Si(100)-(2×1):H with H–Si–Si–H dimers, surface Si atom (bonded to 3 Si, and to Hf of the adsorbate; 0.2 Å above the adsorbate-free surface's top heavy atom) beside the adsorbed product of the step Si-H* + Hf(NEtMe)4 → Si-Hf(NEtMe)3* + HNEtMe, surface coverage 0.85 nm⁻² by r2SCAN+rVV10 (remark: the product may have lower forms) => shortest bond length Si-Si 2.37 Å, longest bond length Si-Si 2.43 Å, bond length Si-Hf (to the adsorbate) 2.80 Å
bare, unpassivated (001) surface of the C54 polymorph of TiSi$_{2}$, surface Si atom (bonded to 2 Si and 4 Ti, and to S of the adsorbate; 0.1 Å above the adsorbate-free surface's top heavy atom) beside reacted H2S (split into SH (on Si and Ti) and H (on Si and Ti)), surface coverage 0.64 nm⁻² by r2SCAN+rVV10 (remark: the thin slab distorts; the surface is metastable, as it has a lower form; other products may be lower) => shortest bond length Si-Si 2.54 Å, longest bond length Si-Si 2.55 Å, shortest bond length Si-Ti 2.61 Å, longest bond length Si-Ti 2.95 Å, bond length Si-S (to the adsorbate) 2.34 Å
H/Si$_{0.5}$Ge$_{0.5}$(100)-(2×1) with two H per dimer, one on each atom, surface Si atom (bonded to 2 Si and Ge, and to O of the adsorbate; 1.3 Å below the adsorbate-free surface's top heavy atom) beside reacted RuO4 (split into O3Ru (on Ge and Si) and O (on Si)), surface coverage 0.82 nm⁻² by r2SCAN+rVV10 (remark: one random arrangement of the alloy; other products may be lower) => shortest bond length Si-Si 2.33 Å, longest bond length Si-Si 2.41 Å, bond length Si-Ge 2.38 Å, bond length Si-O (to the adsorbate) 1.66 Å